Computed values

A Zn atom (bonded to 4 O; to 5 O without the defect; 2.44 Å from the defect) at an O vacancy holding one H (charge +1; as H on metal; the missing O was bonded to 3 In and 1 Zn; nearest metals In at 2.1 Å, In at 2.3 Å, In at 2.4 Å, Zn at 2.4 Å and Zn at 3.0 Å) in glassy InGaZnO4 was studied in HSE06 on r2SCAN geometries (remark: such values missed their lab check; a learned potential made the glass), where its ⁶⁷Zn C_Q equals 22.7 MHz.